[rev-vdW-DF2] BNB_ads on molybdenum (110): shortest B–Mo bond length between adsorbate and surface = 2.12 Å, shortest N–Mo bond length between adsorbate and surface = 2.31 Å, intramolecular B–N bond length of the adsorbed species = 1.38 Å